Calculated properties

1. α-cristobalite SiO2(101) with 4.9 single silanols per nm², surface O atom (bonded to Si; accepting an H bond from N, accepting 2 H bonds from O; 0.3 Å below the adsorbate-free surface's top heavy atom) beside reacted N,N'-dimethylacetamidine (turned into C4H11N2 (with H from the slab, with no bond to the surface)), coverage 0.61 per nm²: r²SCAN+rVV10 (remark: other products may be lower) bond length O-Si 1.58 Å, shortest hydrogen-bond length from H to its acceptor (accepted from O) 2.09 Å, hydrogen-bond length from H to its acceptor (accepted from N) 1.62 Å